Computed values

Compound & Method & Remark & Result \\
\hline
F-43m ZnTe(111)B on I4/mcm BaTe2(100) & r²SCAN+rVV10 with HSE06 band edges & - & valence offset (film less substrate) -0.25 eV; conduction offset (film less substrate) 0.70 eV \\
BaCu₄S₃(010) (Cmcm) grown on InSe(0001) (P6̄m2) & r²SCAN+rVV10 with HSE06 band edges & - & valence offset (film less substrate) 0.89 eV; conduction offset (film less substrate) 0.65 eV \\
ZnSnAs₂(100) (I4̄2d) grown on GaAs(100) (F4̄3m), coincidence cell 2 & r²SCAN+rVV10 & not checked against measurements & valence offset (film less substrate) 0.11 eV; conduction offset (film less substrate) -0.53 eV \\
CdS(110) (F4̄3m) grown on AlInAs₂(112) (P4̄m2) [zincblende (110)], coincidence cell 2 & r²SCAN+rVV10 with HSE06 band edges & not checked against measurements & valence offset (film less substrate) -1.27 eV; conduction offset (film less substrate) -0.55 eV \\
Fd-3m ZnGa2O4(111) on Pmn21 Cu3AsS4(110) & r²SCAN+rVV10 with HSE06 band edges & - & valence offset (film less substrate) -1.76 eV; conduction offset (film less substrate) 1.69 eV \\
AgAlTe₂(110) (I4̄2d) grown on MoSe₂(0001) (P6₃/mmc) & r²SCAN+rVV10 with HSE06 band edges & - & valence offset (film less substrate) -0.15 eV; conduction offset (film less substrate) 0.41 eV \\
ZnTe(110) (F4̄3m) grown on CuAlTe₂(110) (I4̄2d), coincidence cell 2 & r²SCAN+rVV10 with dielectric-dependent hybrid r²SCAN band edges & this method missed its lab check & valence offset (film less substrate) -0.25 eV; conduction offset (film less substrate) -0.18 eV \\
I-42d ZnGeAs2(101) on I-42d CdSnP2(101), fit 3 & r²SCAN+rVV10 with dielectric-dependent hybrid r²SCAN band edges & not checked against measurements & valence offset (film less substrate) 0.45 eV; conduction offset (film less substrate) 0.13 eV \\
F-43m ZnTe(110) on F-43m CdS(110) & r²SCAN+rVV10 with dielectric-dependent hybrid r²SCAN band edges & - & valence offset (film less substrate) 1.45 eV \\
MgGeP₂(001) (I4̄2d) grown on InGaP₂(001) (P4̄m2) [zincblende (100)] & r²SCAN+rVV10 & not checked against measurements & valence offset (film less substrate) -0.27 eV; conduction offset (film less substrate) 0.03 eV \\
SrO₂(001) (I4/mmm) grown on Ga₂AsP(001) (P4̄m2) [zincblende (100)] & r²SCAN+rVV10 with HSE06 band edges & - & valence offset (film less substrate) -2.14 eV; conduction offset (film less substrate) 0.81 eV \\
Cu₂HgSiSe₄(110) (Pmn2₁) grown on V₂O₅(001) (P2₁/m) & r²SCAN+rVV10 with HSE06 band edges & - & valence offset (film less substrate) 2.01 eV; conduction offset (film less substrate) 0.22 eV \\